Formula	Symmetry	Case	observed	Theory	Result
fluorite-type strontium fluoride	-	-	electronic permittivity 2.08 (fluorite), refractive index 1.442 (at 589 nm, 298 K)	DFT-PBEsol	lowest zone-center optical phonon frequency (negative if imaginary) 216.6 1/cm; average high-frequency dielectric constant 2.280; zero-frequency electronic refractive index (directional average) 1.510; linear birefringence (e-ray index minus o-ray index) 0.000
copper chromium disulfide	R3m, No. 160	under biaxial strain of +2% in the (0001) plane	-	DFT-r2SCAN	lowest zone-center optical phonon frequency (negative if imaginary) 79.69 1/cm
InGa3N4	P-43m	-	-	vdW-DF2	lowest zone-center optical phonon frequency (negative if imaginary) 141.7 1/cm
CdHg2Se3	Imm2	-	-	RPBE	lowest zone-center optical phonon frequency (negative if imaginary) 31.24 1/cm